reaction Hf(HN(CH3)2)(N(CH3)2)(NH)* → Hf(N(CH3)2)(NH)* + HN(CH3)2* on Hf/N-terminated HfN(100)
functional: rev-vdW-DF2
remark: the program warned about an electronic state
stretched Hf-N bond length in the TS geometry (bond breaking): 3.48 Å
ν_imag of the transition state (magnitude, slab frozen): 65 cm⁻¹
net Bader charge of the adsorbate at the transition state: -0.58 e
ZPE correction to the forward barrier: -0.05 eV